Calculated properties

the reaction Ru(Me-amd)2(CO)* → Ru(Me-amd)2* + CO* on Ru(10-11), Me-amd: N,N'-dimethylacetamidinate; rev-vdW-DF2; dTS(Ru-C), breaking bond: 2.80 Å; absolute value of the transition-state imaginary frequency, frozen slab: 145 cm-1; net Bader charge on the adsorbate in the activated complex: -0.95 e; ΔZPE‡ (forward): -0.03 eV